Computed values

## trigonal Al6PAs3Sb2 (P3m1), neutral Al monovacancy (VAl) (site 6 of 6), cell size N_atoms = 48
DFT-HSE06 results
remark: doubtful
net spin moment of the cell: 0.500 μB
largest spin moment on one atom: 0.093 μB

## tetragonal Ba2YAg3Bi4 (P-4m2), neutral Ba monovacancy (VBa), cell size N_atoms = 30
HSE03 results
density of states within about 0.4 eV of the Fermi level: 0.258 states/eV per atom